{"formula": "Ga5Cu6Hf3", "sg": "C2/m, monoclinic", "case": "neutral hafnium monovacancy (17-fold site), calculated in a cell of 28 atoms", "xc": "mBEEF", "near-Fermi-level density of states (DOS, window half-width ≈ 0.4 eV) [states/eV per atom]": 0.437}
{"formula": "Sn4InCu2Au", "sg": "P-3m1, trigonal", "case": "nickel dopant on a copper site, 1 out of 8", "xc": "PBEsol", "near-Fermi-level density of states (DOS, window half-width ≈ 0.4 eV) [states/eV per atom]": 0.425}
{"formula": "Cd18Se6Te11S", "sg": "P31m", "xc": "B1WC", "calculated largest Eg near the Fermi energy [eV]": 1.114, "calculated E_LUMO − E_HOMO [eV]": 1.114}
{"formula": "Ag2Au6Sn", "sg": "Immm", "xc": "r2SCAN", "formation energy from the elements [eV atom⁻¹]": -0.04}
{"formula": "Cu4AgNi (11-20) surface", "sg": "P-3m1, trigonal", "case": "film thickness 7.8 Å", "xc": "EAM (force field)", "surface formation energy [J/m²]": 1.46}
{"formula": "In2S", "sg": "R-3m", "case": "Pb substituting for In (3-fold site), 1 in 16", "xc": "r2SCAN+SOC", "near-Fermi-level density of states (DOS, window half-width ≈ 0.4 eV) [states/eV per atom]": 0.323}
{"formula": "Cu5Pt7", "sg": "Pmm2, orthorhombic", "case": "neutral platinum monovacancy (site 5 of 5), 36-atom supercell, Cu-rich conditions", "xc": "PBEsol", "E_form [eV]": 1.38}
{"formula": "Ga2AlLi3O6 (010) surface", "sg": "Cm, monoclinic", "case": "film thickness 9.2 Å", "xc": "MACE-MPA-0 (machine-learned potential)", "surface formation energy [J/m²]": 0.74}
{"formula": "PdCo2Fe2", "sg": "I4/mmm, tetragonal", "xc": "r2SCAN", "transverse elastic wave velocity in the polycrystal [km/s]": 3.095, "Debye temperature from elastic constants [K]": 447.1}
{"formula": "PdCoSi", "sg": "P4/nmm, tetragonal", "case": "neutral palladium monovacancy, calculated in a cell of 24 atoms", "xc": "LDA", "near-Fermi-level density of states (DOS, window half-width ≈ 0.4 eV) [states/eV per atom]": 0.898}
{"formula": "Ga3RhIr2Fe3Ti2Hf", "sg": "Cm, monoclinic", "xc": "r2SCAN", "remark": "doubtful: the gap is so narrow that the bands may be crossed or inverted", "calculated band-gap energy [eV]": 0.08}
{"formula": "Pd2Te3", "sg": "R-3m", "xc": "r2SCAN", "near-Fermi-level density of states (DOS, window half-width ≈ 0.2 eV) [states/eV per atom]": 0.397}
{"formula": "PtSnS3Se", "sg": "C2/m, monoclinic", "case": "bismuth dopant on a platinum site, 1 out of 8", "xc": "SCAN+rVV10", "remark": "doubtful: it includes the strain energy of another functional's geometry", "substitution energy E_sub [eV]": 1.66}
{"formula": "Al3GaAsPSb2", "sg": "Cm, monoclinic", "xc": "WC", "remark": "doubtful: it includes the strain energy of another functional's geometry", "formation energy from the elements [eV atom⁻¹]": -0.27}
{"formula": "Au7Sb3", "sg": "P-1, triclinic", "case": "neutral antisite gold on the antimony sublattice (10-fold site), calculated in a cell of 30 atoms", "xc": "HSE06", "near-Fermi-level density of states (DOS, window half-width ≈ 0.4 eV) [states/eV per atom]": 0.319}
{"formula": "Ga6Mg2Ba", "sg": "Immm, orthorhombic", "xc": "PET-OMat-S (machine-learned potential)", "isotropic shear modulus μ (Hill approximation) [GPa]": 25.68, "modulus of elasticity (Hill average) [GPa]": 64.33, "Voigt-Reuss-Hill Poisson ratio ν_VRH": 0.253, "longitudinal wave speed cL in a polycrystal [km/s]": 3.980, "transverse elastic wave velocity in the polycrystal [km/s]": 2.290, "Debye temperature from elastic constants [K]": 267.2}